crystal; space group; case; theory; remark; result
monoclinic hafnium tungsten oxide HfWO5; Pm; -; PW91; doubtful: the average over energy may be far from the value at the Fermi level itself, and can even change the other way; average DOS within approximately ±0.4 eV of the Fermi level 0.045 states/eV per atom
monoclinic vanadium tin sulfide VSnS4; P2/m; 2D slab, 1L; LDA; -; energy of cleavage 0.36 J/m2